rutile (titanium dioxide), aluminum–gallium defect pair (Al_Ti–Ga_Ti), charge -1, spin 1/2, about C1 symmetry, nucleus: O with 2 Ti at 1.89 to 1.99 Å and 1 Al at 1.94 Å, 2.69 Å from the atom with the most spin, mean of 2 alike by r2SCAN on HSE06 geometries (remark: this charge is never the stable one; the sign means little, as η is near 1) -> ¹⁷O quadrupole coupling constant -1.64 MHz
a-InGaZnO (In:Ga:Zn = 3:1:1), O atom (of those within 4 Å) whose 1s level changes most at an O vacancy (charge 0) by LAK with a full core hole on r2SCAN geometries (remark: such values missed their lab check; a learned potential made the glass; some sites may ionize in a larger cell; some sites aren't minima in HSE06; some sites include a lasting rearrangement of the glass) -> O K-edge onset shift relative to the same atom without the defect, averaged over 31 sites -0.35 eV, lowest value over 31 sites of the oxygen K-edge X-ray absorption onset shift, referenced to the same atom without the defect -1.07 eV, O K-edge XANES onset shift vs. the same atom without the defect (max of 31 sites) 0.19 eV, O K-edge NEXAFS onset shift scatter (1σ, N = 31 sites) 0.27 eV, O K-edge onset shift relative to the same atom without the defect, averaged over the 3 sites bonded to 2 In and 1 Ga -0.46 eV, averaged shift in the absorption threshold energy of the O K edge relative to the same atom without the defect, 3 sites bonded to 2 In, 1 Ga and 1 Zn -0.29 eV
(-111) face of monoclinic-phase HfO2 hydroxylated to 2.3 terminal and 2.3 bridging OH nm⁻² with 2.3 coadsorbed H2O nm⁻², O atom (in C5HF6O2; bonded to C, and to Hf of the surface) of reacted hexafluoroacetylacetone (enol) (split into C5HF6O2 (on Hf) and H (on O)), adsorbate coverage of 0.76 per nm² by r2SCAN+rVV10 (remark: other products may be lower) -> bond distance R(O–C) 1.26 angstrom, O–Hf bond length to the surface 2.27 angstrom, height relative to the topmost heavy atom of the surface before adsorption 0.4 angstrom
Sb_5 on F-terminated TiN(111), F filling every site of the next N layer, lowest-energy structure found, unreacted with the surface by r2SCAN+rVV10 (remark: this method missed its lab check; an idealized termination) -> average energy per atom needed to remove all atoms of the cluster from the surface to vacuum as free atoms 2.23 eV, fragmentation energy into adsorbed clusters of 3 and 2 atoms 2.43 eV
an O vacancy in amorphous In-Sn oxide (In:Sn = 5:1) by DFT (r2SCAN) (remark: a learned potential made the glass; not checked against measurements; the RPA puts such levels lower in energy; some of its traps are shallow in r2SCAN, and may ionise in a larger cell; leaves out sites that trap nothing; at some sites another trap is over 1 eV lower) -> standard deviation of the ε(+2/0) transition level across defect sites 0.45 eV, spread (1σ) of the +2/0 defect transition level over sites, once any downhill hop has occurred in each charge state 0.39 eV, standard deviation among sites of the +2/0 charge transition level, both charge states confined to one site 0.52 eV
individual B adatom on a bare (100)-oriented cubic TaN substrate with structural distortion by rev-vdW-DF2 (remark: not checked against measurements; a lower site may have been missed; a soft, vacancy-free slab, unlike the real crystal; one such structure, met by chance) -> adsorption energy vs. the gas-phase atom in the incorporated or restructured geometry -6.483 eV
N on O's site near the interface of amorphous Al2O3 on amorphous InGaZnO4, 1.4 Å into the amorphous Al2O3 from interface 2, at a site bonded to 3 Al by TASK (remark: one site in one model; the same calculation in HSE06 missed its lab check) -> ε(0/-1) − E_VBM, a-InGaZnO4 1.27 eV
monoclinic ZrO2 (P21/c), Pt on Zr's site, charge +2, spin 1, about C1 symmetry, nucleus: O with 1 Pt at 1.95 Å and 3 Zr at 2.27 to 2.65 Å, 3.02 Å from the atom with the most spin by r2SCAN on HSE06 geometries (remark: a lower, rearranged state exists) -> ¹⁷O quadrupole coupling constant 6.07 MHz, Voronoi spin population of the atom 0.242 electrons
water attack on the SiN_x model cluster SiF3-N(SiH3)2 in the aqueous phase with rupture of the Si–N bond, associative route in pure H₂O, 4 explicit waters in addition to the reactants by LC-ωPBE-D3(BJ)/SMD//B3LYP-D4 (remark: this method missed its lab check) -> ΔG(TS4) vs. separated reactants (Si–N cleavage, 25 °C) 18.1 kJ mol⁻¹, Gibbs free energy change from the separated reactants to the product complex at 25 °C -18.9 kJ mol⁻¹
free-standing wurtzite (P6_3mc) GaN(0001) slab with 6 cation layers, 2×2 periodicity, ion pairs adsorbed at 3 per 35 Å², OH⁻ on the positive side and H⁺ on the negative side by one-shot HSE06 on r2SCAN+rVV10 orbitals and geometries (remark: not checked against measurements; sensitive to the arrangement of H; the k-mesh can miss a band edge) -> χ (bulk CBM, P⁺ surface) 2.52 eV
amorphous ternary oxide containing indium and gallium in a mole ratio of 2 to 1, O atom (neighbours Ga at 1.98 Å (which has 6 O), In at 2.10 Å (6 O), In at 2.14 Å (6 O)), sample 2, generated by quenching, no defect introduced, smeared by 1 eV, energy axis anchored to the peak position measured for ZnO by r2SCAN with a full core hole (remark: not checked against measurements; a learned potential made the glass) -> σ_peak (O K-edge absorption, 1st of 4 peaks) 0.84 Mb, absolute height of the 2nd of 4 peaks in the oxygen K-edge absorption spectrum 1.02 Mb, absolute height of the 3rd of 4 oxygen K-edge absorption peaks 0.62 Mb, O K-edge XAS peak cross-section (peak 4 of 4) 0.40 Mb
initially bare amorphous InGaZnO4 surface with O replaced by 2 F (0.9 per nm²), recoil ejection of InF from the surface, kick along the outward normal to the group InF as a whole with ligands that it shared with its neighbours, which has 3 In-O and 1 F-Ga bonds to the surface and whose In lies 1.10 Å below the highest atom, 1.16 nm² cell at 0 K by r2SCAN molecular dynamics (remark: not checked against measurements; a learned potential made the glass) -> estimated outward translational kinetic energy of emitted InF far from the surface, given a recoil of 13.1 eV 0.46 eV
rhombohedral YOF (R-3m), vanadium (V, which isn't a vacancy) on Y's site, with the pure elements as reservoirs by r2SCAN with HSE06 band edges (remark: not checked against measurements) -> formation energy (E_F = E_g/2) 4.50 eV, preferred defect charge q with the electron chemical potential at mid-gap 0.00 e
interstitial O near the interface of amorphous HfO2 on amorphous SiO2, 5.0 Å into the amorphous SiO2 from interface 1, bonded to 1 O + 1 Si at charge 0, bonded to 2 Si at charge -2 by TASK (remark: one site in one model; a metastable level in HSE06; the same calculation in HSE06 missed its lab check) -> ε(0/-1) − E_VBM, a-HfO2 2.85 eV, ε(-1/-2) − E_VBM, a-HfO2 2.95 eV
beta-gallium oxide, phosphorus substitutional on oxygen, 3-fold Ga-coordinated O site, mean distance 1.91 Å, total magnetic moment 1 μB for q = 0 and 0 μB for q = -1 by HISS (remark: one charge is never the lowest (negative U); the host also self-traps holes; such values missed their lab check) -> vertical PL energy, valence band hole captured by the defect at q = -1 2.29 eV, vertical absorption energy for exciting a valence band electron to the defect at charge 0 4.74 eV
amorphous Na2Si2O5 with one added Co atom, charge state +1, E_F at midgap, averaged over the lowest-energy site of each cell by PBEsol on r2SCAN geometries (remark: not checked against measurements; a learned potential made the glass) -> insertion energy relative to bulk Co 2.24 eV, solution energy with a gas-phase Co atom as reference -3.58 eV
amorphous Ta39Al14N47 with one added Ga atom, geometry-optimized from the largest cavities, site average by DFT (r2SCAN) (remark: a learned potential made the glass) -> net Bader charge on Ga in the relaxed resting position 0.14 e, volume assigned to gallium at rest by Bader partitioning of the charge density 14.1 Å³, Ga magnetic moment at the energy minimum 0 μ_B, shortest interatomic distance from Ga after relaxation 2.05 angstrom
amorphous ternary oxide containing indium and zinc in a mole ratio of 1 to 1, O atom (bonded to 3 In and 1 Zn; 3.69 Å from the defect) at interstitial H (charge +1; as a hydroxyl; nearest metals In at 2.6 Å, In at 2.6 Å, In at 2.8 Å, Zn at 2.9 Å and Zn at 3.1 Å) by DFT (r2SCAN) (remark: not checked against measurements; a learned potential made the glass; without the cell's charged background, about 0.2 eV higher per unit of positive charge; with the core hole its sign may differ) -> initial-state contribution to the O 1s binding energy shift from the average over O atoms in the defect-free film 0.40 eV, O 1s BE shift (initial state only, same atom, defective minus pristine) 0.39 eV
zinc-blende gallium arsenide, platinum substitutional on gallium, most stable geometry for each charge state by DFT (r2SCAN) (remark: the spin is unsure) -> lowest eigenvalue of the elastic dipole tensor in charge state -1, with the Fermi level at the VBM (positive for lattice expansion) -2.7 eV, intermediate principal value of the elastic dipole tensor (positive = expansive) for charge state -1, Fermi level at the VBM -2.0 eV, elastic dipole tensor, max. principal value (q = -1, E_F at VBM, > 0 for expansion) 4.7 eV
Zn at the Rh(111)/α-quartz SiO2(0001) coincidence interface with O-terminated SiO2, area per solute 0.81 nm², supercell with 13:4 surface cells, rotation angle 13.9°, in-plane strains in SiO2 of -1.5% and -1.5% by RPBE (remark: the same calculation in r2SCAN missed its lab check; an idealized interface, with no sites tried inside the SiO2; the fracture surfaces are metastable; the bare oxygen-rich face may have a lower form) -> change in ideal work of separation per segregant atom, Rice-Wang thermodynamic model, segregant on the Rh fracture surface (negative if embrittling) -0.35 eV
Hf(NH2)Br4 on the Hf/N-terminated (100) surface of HfN by rev-vdW-DF2 -> Bader net charge Q_ads -1.09 e, adsorption-induced work function change at a coverage of one adsorbate per 1.03 nm² 1.74 eV, largest harmonic frequency of the adsorbed species 3411 cm-1
a-InGaZnO (In:Ga:Zn = 5:1:3), O atom (bonded to 3 In and 1 Zn; to 2 In and 1 Zn without the defect; 2.77 Å from the defect) at an O vacancy holding one H (charge +1; as H on metal; the missing O was bonded to 2 In and 2 Zn; nearest metals In at 1.9 Å, Zn at 2.0 Å, Zn at 2.4 Å, In at 2.6 Å and Ga at 3.5 Å) by HSE06 on r2SCAN geometries (remark: such values missed their lab check; a learned potential made the glass) -> ¹⁷O NMR quadrupolar coupling parameter C_Q 2.15 MHz
amorphous In-Ga-Zn oxide (In:Ga:Zn = 1:2:1), Zn atom (bonded to 4 O at 1.93 to 2.04 Å) (the higher in coupling of 2 such), defect-free, quenched sample 5 by HSE06 on r2SCAN geometries (remark: such values missed their lab check; a learned potential made the glass) -> C_Q(⁶⁷Zn) 13.6 MHz
Al2S2Se quintuple layer of α-In2Se3 type (Se-Al-S-Al-S from the top), switched polar state on its own relaxed lattice, vs. the polar state with its 4-fold metal below by DFT (LDA) (remark: not checked against measurements) -> energy relative to the polar phase 57.42 meV per 5-atom cell
hexagonal lanthanum oxide (P-3m1), cobalt substitutional on lanthanum, charge +3, spin 5/2, about Cs symmetry, nucleus: Co with 4 O at 1.79 to 1.83 Å, part of the defect and with the most spin by hybrid DFT (HSE06) (remark: a lower, rearranged state exists) -> Voronoi spin population of the atom 3.254 electrons, local s-channel spin population (PAW-sphere projection) -0.011 electrons, net p-electron spin within the atom's projector augmented-wave sphere 0.071 electrons, d-orbital spin population in the atom's PAW sphere 3.151 electrons
one Mn adatom at the triangular-microfaceted B step of the Pd(111) surface by r2SCAN+rVV10 (remark: the slab's magnetism may be an artefact) -> adsorption energy difference between the foot of the step and the terrace (step minus terrace, negative if the step is favored) -0.805 eV
Al2O3 on the cation-terminated In0.5Ga0.5As(001) surface, O atom (bonded to 2 Al at 1.71 to 2.11 Å and 1 Ga at 1.88 Å; 1.4 Å from the defect's centre; 0.8 Å into the amorphous Al2O3 from the interface) at an O vacancy (charge 0; at the interface) in a stack by HSE06 ΔSCF (remark: atoms' shifts narrowly missed their lab check; one small model of the interface; the alloy is an ordered stand-in; includes a wider rearrangement of the stack; its carriers may lie in a trap of the stack's own; atoms move off their sites) -> change in the same atom's O 1s binding energy on introducing the defect 0.11 eV
O vacancy near the interface of SiO2 on Si0.25Ge0.75(001) at its own lattice constant, z = 2.9 Å into a-SiO2 (z = 0 at interface 2), bonding neighbors: 2 Si by hybrid DFT (HSE06) (remark: one site in one model; shallow levels aren't counted) -> thermodynamically stable charge state for all Fermi levels in the Si0.25Ge0.75 gap 0.00 e
(0001) face of bare cobalt, ordered monolayer of the phosphonic acid C7H9O3P (R-PO(OH)2 → RPO3H* + ½ H2, R = benzyl), grafting density 4.76 molecules/nm², 2 per simulation cell by BEEF-vdW on rev-vdW-DF2 geometries (remark: not checked against measurements) -> reaction energy per molecule relative to the uncoated surface and gas-phase molecules (negative = favorable) -1.43 eV, bare-substrate work function 5.14 eV
MoO2(CH3)I* → MoO2I* + CH3* on Mo(111) by rev-vdW-DF2 -> TS Mo···C distance (bond cleavage) 2.84 angstrom, imaginary frequency of the transition state (magnitude, rigid slab) 146 cm-1, net Bader charge of the adsorbate at the transition state -2.17 e, E_ZPE(TS) − E_ZPE(IS) 0.00 eV
amorphous Si2N2O with 1.7 NH2, 3.4 OH and 3.4 NH per nm², etch step (*N)(*O)2Si(NH2) + HCl(g) → (*N)(*O)SiCl(NH2) + *OH (HCl breaking the Si-O back bond), at the Si that starts bonded to O at 1.63, O at 1.64, N at 1.71 and N at 1.72 Å, whose 1.63 Å bond breaks, 1.18 nm² cell by r2SCAN+rVV10 (remark: this method missed its lab check on barriers; a higher saddle may lie on the way; its edge-sharing tetrahedra may be unusually reactive; one patch of a glass that a learned potential made; one site of one small amorphous model; the saddle covers only a later part of the step; the saddle covers only part of the step; the surface is metastable, as it has a lower form) -> reverse activation energy 0.28 eV
intermetallic Al3Hf (I4/mmm), free-standing [100] NW (diameter 0.81 nm), D0₂₂ structure, 12 atoms per repeat, Al9Hf3 by DFT (r2SCAN) (remark: magnetic here, unlike the bulk, perhaps spuriously; functionals differ widely on its moments; another spin state competes) -> largest atomic moment, m_max 0.24 μ_B, minimum local magnetic moment (negative if antiparallel to the largest) -0.01 μ_B, net magnetic moment per 12-atom cell (sum of atomic moments) 0.30 μ_B